First-principles data

crystal	system	functional	remark	result
hydroxylated (101) surface of α-cristobalite SiO2, 4.9 OH nm⁻², all single silanols	reaction O-H* + Hf(NEt2)4 → O-Hf(NEt2)3* + HNEt2 (first ligand exchange), 1.63 nm² surface cell	RPBE//r2SCAN+rVV10	not checked against measurements	adsorption energy before reaction (negative if bound) 0.64 eV; E(separated products, best site found) − E(separated reactants) -0.65 eV; ΔE_rxn from the separated reactants to the adsorbed products, prior to desorption 0.23 eV
H-terminated Si(100)-(2×1) (one H per dimer atom)	etch step (*Si)2(*SiH)SiH + HCl(g) → (*Si)(*SiH)SiHCl + *SiH (HCl breaking the Si-Si back bond; biaxially strained by -2%), 1.14 nm² surface cell	rev-vdW-DF2//r2SCAN+rVV10	not checked against measurements	reactant adsorption energy (negative if bound) -0.17 eV; ΔE (separated reactants → product) -0.13 eV